Calculated properties

Task: estimate the r2SCAN meta-GGA result for Cm(OH)2F in P21/m.
Answer: size of the spin moment μ_S per curium atom with spin-orbit interaction included 6.35 μ_B

Q: What does r2SCAN+rVV10 give for Cl2Cs4O in C2/m?
A: The average electron effective mass is 0.45 m_e.

Task: estimate the r2SCAN+rVV10 result for ordered CaTe0.5Se0.25S0.25 in P2/m.
Answer: bulk modulus B 49 GPa

Q: What does r2SCAN meta-GGA give for As2MnW in Pmn21?
A: The maximum ρλ over the transport axes is 48.0 ×10⁻¹⁶ Ω m² and the transport spin polarisation is -11 %.

Task: estimate the r2SCAN+rVV10 result for K4Np3Se8Tl in R-3m.
Answer: nearest-neighbour Np–Se distance 2.89 Å, nearest-neighbour Tl–Se distance 3.05 Å and nearest-neighbour K–Se distance 3.22 Å

Q: What does r2SCAN meta-GGA give for As6Ca3Hf2Sc in C2/m?
A: The mean imaginary part of the interband dielectric function from 800 to 2500 nm is 11.

Q: What does r2SCAN meta-GGA give for CaYAg4 in Cmmm?
A: The Ag–Ag nearest-neighbor distance is 2.99 Å, the nearest-neighbour Ca–Ag distance is 3.05 Å and the nearest-neighbour Y–Ag distance is 3.05 Å.

Q: What does r2SCAN+rVV10 give for Al2CdI8 in C2/m?
A: The mean Cd Bader volume is 18.8 Å3, the mean Al Bader volume is 6.8 Å3 and the mean I Bader volume is 50.5 Å3.